Simulation summary

Pt5Cu3 [P1], neutral vacant Pt site (site 4 of 5), 24-atom host supercell, Cu-rich regime by rev-vdW-DF2 (remark: doubtful: it includes the strain energy of another functional's geometry) -> formation enthalpy 1.2 eV
PtNi4CuAl6 [P4mm], neutral Ni vacancy (site 2 of 4), 24-atom cell, from the pure elements by r²SCAN -> formation enthalpy 1.5 eV
La6TaO12 [R-3], neutral H interstitial, 38-atom cell, from the pure elements by r²SCAN -> formation enthalpy -2.2 eV
NaCu4S4 [P-3m1], neutral vacant Na site, pure-element reservoirs, 36-atom supercell by MACE-MPA-0 (machine-learned potential) -> formation enthalpy 1.8 eV